Simulation summary

crystal & symmetry & case & functional & remark & result \\
\hline
charge-compensated Co-doped tetragonal HfO$_2$ (P42/nmc) with Co on 9.38% of cation sites and vacancies on 4.69% of O sites & - & zero stress, one Hf$_{29}$Co$_3$O$_{61}$ special quasirandom structure (SQS) & r2SCAN+rVV10 & the tetragonal cell is distorted, and is tetragonal only on average & cell volume normalized per cation site 32.68 Å3; M$_{tot}$ per cell (spin only, FM start) 9 Bohr magnetons \\
Nb-doped In$_2$O$_3$ (Ia-3, 6.25% of In sites substituted, 1.9×10²¹ cm⁻³) & - & ordered array of neutral impurities, 6 nearest-neighbor O, pure host's r2SCAN lattice, local symmetry 2, spin-orbit coupling neglected & r2SCAN & not checked against measurements; another form is close in energy, and other methods may prefer it & VBM shift upon doping, with host-core alignment -0.141 eV; spectral weight retained by the valence band edge 86 %; Nb character at the top of the valence band 0.2 %; E$_v$(minority spin) − E$_v$(majority spin) 0.014 eV; change in CBM energy due to doping, with the host atom cores as reference 0.075 eV; CBM spectral weight 95 % \\
NiSi & #62 & Ag diffusing by the vacancy mechanism, at a Si lattice site with a paired Si vacancy, cell axes ordered b < a < c, rich limits bounded by the pure elements or by spontaneously forming vacancies, no competing compounds included & r2SCAN & this method missed its lab check; an upper bound; diffusion in real samples may be far faster & Q with thermal equilibrium vacancies (Ni-rich limit) 2.14 eV; Q with thermal equilibrium vacancies (Si-rich limit) 3.09 eV \\
the aqueous equilibrium [Bi(H2O)8]³⁺ + NH2OH ⇌ [Bi(NH2OH)(H2O)7]³⁺ + H2O & - & ligand, in any protonation state: hydroxylamine & PBE0-D3(BJ)/SMD//B3LYP-D4 with 12 explicit outer waters & the same calculation in ωB97M-V/SMD missed its lab check; the method's mean absolute error on like measurements is 2.2 log units & base-10 logarithm of the binding constant K at 25 °C 4.5 \\
a-InGaZnO$_4$ (low density, 4.75 g/cc) & - & O atom (bonded to 2 In and 1 Ga; 3.26 Å from the defect) at an O vacancy (charge +2; the missing O was bonded to 3 In and 1 Ga; nearest metals In at 2.4 Å, In at 2.6 Å, Ga at 2.7 Å, In at 3.0 Å and Zn at 3.6 Å) & HSE06 on r2SCAN geometries & such values missed their lab check; a learned potential made the glass; the structure isn't a minimum in HSE06; includes a lasting rearrangement of the glass & ¹⁷O QCC (C_Q) 5.95 MHz \\
CuAl2 & I4/mcm & free-standing 0.8 nm thick (100) film, 8 atomic layers, both faces Al-terminated and cut 1.09 Å above the next Al layer, with 3.5 F atoms/nm² adsorbed in an ordered layer on the top face & RPBE on rescaled r2SCAN geometries & this method missed its lab check on elements' work functions & (Φ$_{top}$ + Φ$_{bottom}$)/2 4.91 eV \\
an isolated pair of neutral Ne and Sb atoms & - & lowest electronic state found, spin-unrestricted & scalar-relativistic LDA & unlike r2SCAN's & net unpaired electron count at an internuclear distance of 2 Å 1 \\
amorphous Al$_2$O$_3$ surface with an OH density of 7.2 nm⁻² & - & dicarbonyl(methylcyclopentadienyl)(nitrosyl)molybdenum adsorbed, A = 1.11 nm² per cell & HSE06-D3(BJ)//r2SCAN+rVV10 & not checked against measurements; one patch of a glass that a learned potential made; the slab has a lower form & adsorption energy for molecular (undissociated) adsorption, negative if favorable -1.19 eV \\
Mo & #229 & free-standing wire, 1.04 nm across and running along [110],, 24 atoms per period & r2SCAN & magnetic here, unlike the bulk, perhaps spuriously & density of states at the Fermi level 0.744 states/(eV atom) \\
glassy phosphosilicate network of composition Si$_{32}$P$_4$O$_{74}$ with 0.125 P atoms per Si & - & reaction P=O + HF → P(F)-OH of one molecule with one P=O bond, one reacting P=O bond (1.45 Å, chosen for a low TS), attacked P center bonded to 4 O in all, the bond's O to 1 P & rev-vdW-DF2 on r2SCAN+rVV10 geometries & not checked against measurements; the glass is a bond-switching model & insertion energy of the intact molecule from the gas phase to a site beside the bond in the empty glass -0.50 eV \\
gas-phase reaction Hf(MeCp)2Me(OMe) + HF → Hf(MeCp)2F(OMe) + CH4 & - & - & transition-state theory on ωB97M-V//PBE0-D3(BJ) & not checked against measurements; the barrier from the reactants' complex may be much higher & log10(k$_{obs}$/s⁻¹) under pseudo-first-order conditions, 100 Pa co-reactant, 200 °C 1.3; log10(k$_{obs}$/s⁻¹) under pseudo-first-order conditions, 100 Pa co-reactant, 300 °C 1.5; log10(k$_{obs}$/s⁻¹) under pseudo-first-order conditions, 100 Pa co-reactant, 400 °C 1.6 \\
dissociation of gaseous WF$_2$(OH) into WF$_2$ and OH & - & - & r2SCAN-D4//ωB97X-D3(BJ) & not checked against measurements; a ground state's spin is unsure & bond dissociation energy at 0 K 4.74 eV \\
tetragonal perovskite TiBaO$_3$ & - & Y incorporated on the Ti sublattice, μ$_i$ = μ$_i$(pure element) for every species & HSE06 & the perfect host is probably unstable at 0 K; a hybrid suits this metal reservoir poorly; not checked against measurements & midgap formation energy 0.73 eV; equilibrium charge state for a mid-gap Fermi level -1 e; charge-state 0 formation energy (E$_F$ at the VB maximum) 2.11 eV; charge-state -1 formation energy (E$_F$ at the VB maximum) 2.41 eV \\
wurtzite Al$_{0.83}$Sc$_{0.17}$N alloyed with La at 8.33% of the cation sites & - & unstressed single-domain crystal, disorder represented by a single Al$_{36}$Sc$_8$La$_4$N$_{48}$ quasirandom cell & r2SCAN & the same calculation in r2SCAN+rVV10 missed its lab check & piezoelectric charge constant d33 11.8 pm/V; piezoelectric charge constant d31 -4.6 pm/V; piezoelectric charge constant d15 -4.8 pm/V; piezoelectric strain coefficient d33,f of a laterally clamped film, along c 7.75 pm/V \\
gas-phase reaction AlBr2Cl → AlBr2 + Cl & - & - & optB88-vdW//PBE0-D3(BJ) & not checked against measurements & molar enthalpy of reaction at 298 K 450.9 kJ/mol \\
TiN(001)/a-HfO$_2$/TiN(001) stack with 5.2 extra O atoms per nm² & - & O atom (bonded to 1 Ti at 1.89 Å and 2 Hf at 2.06 to 2.26 Å; 1.9 Å into the amorphous HfO2 from the electrode's outer plane) in a stack & r2SCAN ΔSCF & atoms' shifts narrowly missed their lab check; one small model of the interface; the stack has a lower, rebuilt form; the shift's zero is unsure by a few tenths of an eV & O 1s core-electron binding energy shift (ΔCEBE), zeroed at the mean for amorphous HfO$_2$ lying 3 to 5.5 Å from the metal 0.05 eV \\
amorphous indium gallium zinc oxide with an atomic ratio of In:Ga:Zn = 1:3:2 & - & Ga atom (bonded to 4 O at 1.80 to 1.88 Å) (the higher in coupling of 2 such), defect-free, melt-quenched sample 4 & LAK on r2SCAN geometries & such values missed their lab check; a learned potential made the glass & ⁷¹Ga C_Q 16.5 MHz \\
outward hopping of N at the Al termination of RuAl(100) & - & absorbed N (up to 2.15 Å deep) to adsorbed, each in its lowest-energy site, 1.4 atoms/nm² & RPBE on rescaled rev-vdW-DF2 geometries & not checked against measurements & overall barrier height excluding zero-point energy 0.87 eV \\
densified amorphous SiO$_2$ network & - & one NO molecule, guest in the most stable position of one cell, its centre 2.82 Å from the nearest atom of the empty glass, nearest guest–host pair N–O at 2.65 Å & r2SCAN on r2SCAN+rVV10 geometries & not checked against measurements; the glass is a bond-switching model; the search can miss sites where the gas takes an electron or reacts & insertion energy (from the gas phase, negative when bound) 0.10 eV \\
AlPt & #198 & Pt randomly substituted for Al, 6.2 defects per 100 lattice sites, i.e. 12% of the Al sublattice & PBEsol & - & density ρ 13.8 g/cm^3; volume change relative to the perfect crystal with the same number of lattice sites (uncertainty at least 0.5 percentage points) 1.4 % \\
As$_2$Se$_3$ (amorphous) & - & reaction As-As + H2O → As-OH + H-As of one molecule with one As-As bond, at one 2.48 Å bond picked as typical, with the attacked As bonded to 2 Se and 1 As, and the leaving As to 2 Se and 1 As at angles of 87° and 88° to the bond, with the molecule beside it, before it reacts & r2SCAN+rVV10 & a learned potential made the glass & As–As distance between the attacked center and the leaving atom 2.48 angstrom; distance between the attacked As and the O of the molecule 4.56 angstrom; O(molecule)–H(transferred) distance 0.98 angstrom; distance between the leaving-group arsenic and the transferring hydrogen 3.48 angstrom \\
gaseous [MoH5]2 & - & - & ωB97M-V//PBE0-D3(BJ) & - & ground-state 2S+1 1 \\
the gas-phase protolysis TaBr5 + HCl → TaBr4Cl + HBr & - & - & PBE0-D3(BJ)//ωB97X-D3(BJ) & the same calculation in ωB97M-V missed its lab check on transition metals' reaction enthalpies & enthalpy change from reactants to products at 298 K -1.4 kJ/mol \\
Sb-doped InGaZnO$_4$ (R3m, 6.25% of Ga sites, 7.7×10²⁰ cm⁻³) & - & Ga and Zn on separate crystal planes, periodically arranged neutral dopants, cell fixed to the undoped r2SCAN one, spin-orbit interaction omitted & TASK on r2SCAN geometries & not checked against measurements; one dopant per cell can't show mixed charge states & number of free carriers per dopant atom in the host bands 0.00 \\